| formula | space group | theory | result |
|---|---|---|---|
| HfP2Se6 | Fdd2 | r2SCAN+rVV10 shifted to the HSE06 gap | refractive index n along [100] at λ = 589 nm 2.63; refractive index n along [010] at λ = 589 nm 2.77; RI at 589 nm (along c) 3.01 |
| CdSbI | P2_1/m | r2SCAN+rVV10 | elastic modulus c11 36.7 GPa; elastic modulus c12 3.5 GPa; elastic modulus c13 8.7 GPa; elastic modulus c22 46.3 GPa; elastic modulus c23 13.0 GPa; elastic modulus c33 16.7 GPa |
| LiHfO(PO4) | C2/c | HSE06 | calculated bandgap 6.78 eV |
| SrGaN | P4/nmm | r2SCAN | Ga 4s orbital occupancy per atom 1.2; normalized first moment of the occupied Ga 4s projected density of states about EF -5.64 eV; Ga 4p orbital occupancy per atom 1.6; normalized first moment of the occupied Ga 4p projected density of states about EF -2.96 eV; N 2p orbital occupancy per atom 4.5; normalized first moment of the occupied N 2p projected density of states about EF -2.18 eV |
| GaTi2V2Se8 | Imm2 | r2SCAN | net magnetic moment μ 0.00 Bohr magnetons per atom |
| In3Si23 | Pm-3n | r2SCAN | 5s-projected local density of states at the Fermi level per eV per indium atom 0.019; 5p-projected local density of states at the Fermi level per eV per indium atom 0.62; 3p-projected local density of states at the Fermi level per eV per silicon atom 0.12 |
| Sr3As2 | I-42d | r2SCAN+rVV10 | density of states effective mass for electrons 0.18 m0; conduction band effective density of states Nc at 300 K 2e+18 cm^-3; CB1–CB2 separation 0.65 eV; effective mass (holes) 0.88 m0; valence-band density-of-states effective mass 1.3 m0; 300 K effective density of valence-band states NV 3.9e+19 cm^-3 |
| CrV2S6 | P2/c | r2SCAN+rVV10 | V quadrupolar coupling constant CQ (absolute value) 5.18 MHz; highest zero-field quadrupole resonance frequency of the V nuclei 1.02 MHz |
| Mg4TiN4 | P-1 | r2SCAN | B/G ratio 1.75; longitudinal wave velocity 8.63 km s⁻¹; transverse sound velocity 4.91 km s⁻¹; average acoustic velocity 5.46 km s⁻¹; T_Debye 713 K; lower limit of lattice thermal conductivity 2.0 W m-1 K-1 |
| CuCo(SO4)2 | P2_1/c | r2SCAN+U | B/G ratio 1.78; longitudinal wave velocity 5.63 km s⁻¹; transverse sound velocity 3.19 km s⁻¹; average acoustic velocity 3.55 km s⁻¹; T_Debye 468 K; lower limit of lattice thermal conductivity 1.3 W m-1 K-1 |
| Pd2Pt6In | P42/mnm | r2SCAN | volume-normalized absorption cross section of a small nanosphere in water (400–700 nm) 15 μm²/μm³; volume-normalized absorption cross section of a small nanosphere in water (700–1350 nm) 2.8 μm²/μm³ |
| SrSn2S3 | P2_1/c | r2SCAN+rVV10 shifted to the HSE06 gap | calculated offset of the absorption onset above the band gap 0.26 eV; lowest photon energy with direct absorption coefficient α_dir ≥ 10 μm⁻¹ 2.14 eV; direct absorption coefficient at 589 nm 8.2 per μm; η_max of an ideal 0.5 μm thick solar cell (direct transitions only) 23.8 % |
| PuF3 | P6_3/mmc | r2SCAN+U | Pu 6d orbital occupancy per atom 0.9; centre of gravity of the occupied Pu 6d states with respect to the top of the valence band -6.21 eV; Pu 5f orbital occupancy per atom 5.2; centre of gravity of the occupied Pu 5f states with respect to the top of the valence band -0.57 eV; F 2p orbital occupancy per atom 5.5; centre of gravity of the occupied F 2p states with respect to the top of the valence band -5.33 eV |
| Li4Fe5Sb3O16 | Cm | r2SCAN+U | enthalpy of formation -1.79 eV atom⁻¹ |
| MgHg3Te4 | Pmn21 | r2SCAN+rVV10 | ∂Eg/∂p 72.8 meV/GPa; calculated band-gap deformation potential dE_g/d ln V -3.02 eV; calculated slope of the minimum direct gap vs. ln(V/V0) -3.02 eV; hydrostatic bulk modulus 41.5 GPa |
| Rb2NpSnTe4 | P2/m | r2SCAN+rVV10 | energy offset ΔE to the next same-spin valence band 0.18 eV |